Simulation summary

crystal; case; theory; remark; result
isolated system of one neutral argon atom and one neutral krypton atom; lowest electronic state found, head-on collision, vs. center-of-mass energy; scalar-relativistic LDA; the same calculation in r2SCAN missed its lab check on noble gases' repulsion below 80 eV; "classical turning point at 1000 eV 0.536 Å; classical turning point at 3000 eV 0.3615 Å"
isolated system of one neutral sodium atom and one neutral antimony atom; lowest electronic state found, head-on collision, vs. center-of-mass energy; scalar-relativistic MP2; not checked against measurements; "classical turning point at 1 eV 2.152 Å; classical turning point at 3 eV 1.953 Å; classical turning point at 10 eV 1.603 Å; classical turning point at 30 eV 1.282 Å; classical turning point at 100 eV 0.996 Å; classical turning point at 300 eV 0.756 Å"
isolated system of one neutral vanadium atom and one neutral lead atom; lowest electronic state found, head-on collision, vs. center-of-mass energy; scalar-relativistic Hartree-Fock; "not checked against measurements; lacks spin-orbit coupling, which matters here"; "classical turning point at 1 eV 2.267 Å; classical turning point at 3 eV 2.096 Å; classical turning point at 10 eV 1.790 Å; classical turning point at 30 eV 1.493 Å; classical turning point at 100 eV 1.175 Å"
isolated system of one neutral nitrogen atom and one neutral yttrium atom; lowest electronic state found, head-on collision, vs. center-of-mass energy; scalar-relativistic ωB97M-V; not checked against measurements; "classical turning point at 1 eV 1.361 Å; classical turning point at 3 eV 1.311 Å; classical turning point at 10 eV 1.196 Å; classical turning point at 30 eV 1.038 Å; classical turning point at 100 eV 0.831 Å; classical turning point at 300 eV 0.626 Å"
isolated neutral F–F diatomic system; lowest electronic state found, head-on collision, vs. center-of-mass energy; scalar-relativistic CCSD(T); not checked against measurements; classical turning point at 3000 eV 0.1561 Å
isolated system of one neutral aluminum atom and one neutral strontium atom; lowest electronic state found, head-on collision, vs. center-of-mass energy; scalar-relativistic PBE0; not checked against measurements; "classical turning point at 1 eV 2.302 Å; classical turning point at 3 eV 2.056 Å; classical turning point at 10 eV 1.682 Å; classical turning point at 30 eV 1.353 Å; classical turning point at 100 eV 1.022 Å; classical turning point at 300 eV 0.733 Å"
isolated system of one neutral ruthenium atom and one neutral gold atom; lowest electronic state found, head-on collision, vs. center-of-mass energy; scalar-relativistic CCSD(T); not checked against measurements; "classical turning point at 1 eV 1.992 Å; classical turning point at 3 eV 1.897 Å; classical turning point at 10 eV 1.709 Å; classical turning point at 30 eV 1.478 Å; classical turning point at 100 eV 1.209 Å"
isolated system of one neutral chromium atom and one neutral lutetium atom; lowest electronic state found, head-on collision, vs. center-of-mass energy; scalar-relativistic PBE0; not checked against measurements; "classical turning point at 1000 eV 0.620 Å; classical turning point at 3000 eV 0.4475 Å"
isolated system of one neutral molybdenum atom and one neutral technetium atom; lowest electronic state found, head-on collision, vs. center-of-mass energy; scalar-relativistic PBE0; not checked against measurements; "classical turning point at 1000 eV 0.675 Å; classical turning point at 3000 eV 0.4782 Å"
isolated system of one neutral phosphorus atom and one neutral lutetium atom; lowest electronic state found, head-on collision, vs. center-of-mass energy; scalar-relativistic MP2; not checked against measurements; "classical turning point at 1 eV 1.785 Å; classical turning point at 3 eV 1.710 Å; classical turning point at 10 eV 1.540 Å; classical turning point at 30 eV 1.300 Å; classical turning point at 100 eV 1.038 Å; classical turning point at 300 eV 0.798 Å"
isolated system of one neutral chlorine atom and one neutral tantalum atom; lowest electronic state found, head-on collision, vs. center-of-mass energy; scalar-relativistic r2SCAN; not checked against measurements; "classical turning point at 300 eV 0.821 Å; classical turning point at 1000 eV 0.586 Å; classical turning point at 3000 eV 0.4154 Å"
isolated system of one neutral nitrogen atom and one neutral palladium atom; lowest electronic state found, head-on collision, vs. center-of-mass energy; scalar-relativistic r2SCAN; not checked against measurements; "classical turning point at 1000 eV 0.4307 Å; classical turning point at 3000 eV 0.2792 Å"
isolated system of one neutral magnesium atom and one neutral iron atom; lowest electronic state found, head-on collision, vs. center-of-mass energy; scalar-relativistic CCSD(T); not checked against measurements; "classical turning point at 1 eV 2.100 Å; classical turning point at 3 eV 1.785 Å; classical turning point at 10 eV 1.436 Å; classical turning point at 100 eV 0.880 Å; classical turning point at 300 eV 0.639 Å; classical turning point at 1000 eV 0.4265 Å"
isolated system of one neutral rhodium atom and one neutral thallium atom; lowest electronic state found, head-on collision, vs. center-of-mass energy; scalar-relativistic PBE0; "not checked against measurements; lacks spin-orbit coupling, which matters here"; "classical turning point at 1 eV 2.028 Å; classical turning point at 3 eV 1.929 Å; classical turning point at 10 eV 1.745 Å; classical turning point at 30 eV 1.527 Å; classical turning point at 100 eV 1.253 Å"
isolated system of one neutral lithium atom and one neutral lutetium atom; lowest electronic state found, head-on collision, vs. center-of-mass energy; scalar-relativistic r2SCAN; not checked against measurements; "classical turning point at 1 eV 1.893 Å; classical turning point at 3 eV 1.617 Å; classical turning point at 10 eV 1.288 Å; classical turning point at 30 eV 1.017 Å; classical turning point at 100 eV 0.738 Å; classical turning point at 300 eV 0.526 Å"
isolated system of one neutral rhodium atom and one neutral mercury atom; lowest electronic state found, head-on collision, vs. center-of-mass energy; scalar-relativistic LDA; not checked against measurements; "classical turning point at 1 eV 2.026 Å; classical turning point at 3 eV 1.917 Å; classical turning point at 10 eV 1.729 Å; classical turning point at 30 eV 1.507 Å; classical turning point at 100 eV 1.236 Å; classical turning point at 300 eV 0.986 Å"
isolated system of one neutral chlorine atom and one neutral mercury atom; lowest electronic state found, head-on collision, vs. center-of-mass energy; scalar-relativistic PBE0; not checked against measurements; "classical turning point at 1 eV 1.916 Å; classical turning point at 3 eV 1.804 Å; classical turning point at 10 eV 1.605 Å; classical turning point at 30 eV 1.373 Å; classical turning point at 100 eV 1.091 Å; classical turning point at 300 eV 0.851 Å"
isolated system of one neutral sodium atom and one neutral selenium atom; lowest electronic state found, head-on collision, vs. center-of-mass energy; scalar-relativistic PBE0; not checked against measurements; "classical turning point at 1 eV 1.841 Å; classical turning point at 3 eV 1.707 Å; classical turning point at 10 eV 1.459 Å; classical turning point at 30 eV 1.170 Å; classical turning point at 100 eV 0.890 Å; classical turning point at 300 eV 0.676 Å"
an isolated pair of neutral Al and Ba atoms; lowest electronic state found, head-on collision, by centre-of-mass energy; scalar-relativistic LDA; not checked against measurements; "classical turning point at 1 eV 2.230 Å; classical turning point at 3 eV 2.028 Å; classical turning point at 10 eV 1.732 Å; classical turning point at 30 eV 1.437 Å; classical turning point at 100 eV 1.092 Å; classical turning point at 300 eV 0.798 Å"
an isolated pair of neutral H and Ta atoms; lowest electronic state found, head-on collision, by centre-of-mass energy; scalar-relativistic CCSD(T); not checked against measurements; "classical turning point at 300 eV 0.3661 Å; classical turning point at 1000 eV 0.2215 Å; classical turning point at 3000 eV 0.128 Å"
isolated system of one neutral oxygen atom and one neutral krypton atom; lowest electronic state found, head-on collision, vs. center-of-mass energy; scalar-relativistic LDA; not checked against measurements; "classical turning point at 1000 eV 0.4191 Å; classical turning point at 3000 eV 0.2712 Å"
isolated system of one neutral tellurium atom and one neutral xenon atom; lowest electronic state found, head-on collision, vs. center-of-mass energy; scalar-relativistic ωB97M-V; not checked against measurements; "classical turning point at 1000 eV 0.750 Å; classical turning point at 3000 eV 0.537 Å"
an isolated pair of neutral Sr and W atoms; lowest electronic state found, head-on collision, by centre-of-mass energy; scalar-relativistic LDA; not checked against measurements; "classical turning point at 300 eV 0.937 Å; classical turning point at 1000 eV 0.694 Å; classical turning point at 3000 eV 0.512 Å"
isolated system of one neutral rubidium atom and one neutral iridium atom; lowest electronic state found, head-on collision, vs. center-of-mass energy; scalar-relativistic r2SCAN; "not checked against measurements; lacks spin-orbit coupling, which matters here"; "classical turning point at 1 eV 1.973 Å; classical turning point at 3 eV 1.837 Å; classical turning point at 10 eV 1.640 Å; classical turning point at 30 eV 1.430 Å; classical turning point at 100 eV 1.175 Å"